Computed values

Compound, Space group, Theory, Remark, Result
Pb2CGe, P3m1, PBE+D3, doubtful: it includes the strain energy of another functional's geometry, formation enthalpy 1.04 eV atom⁻¹
PtAgSn2 intermetallic, P-3m1, r²SCAN, doubtful: it includes the strain energy of another functional's geometry, formation enthalpy -0.29 eV atom⁻¹
TiMoAlC (titanium molybdenum aluminum carbide), P-3m1, PET-OMat-S (machine-learned potential), -, mean atomic volume 13.7 Å³ per atom
Bi6TeSe5, P3m1, PBE+D3, doubtful: it includes the strain energy of another functional's geometry, formation enthalpy -0.33 eV atom⁻¹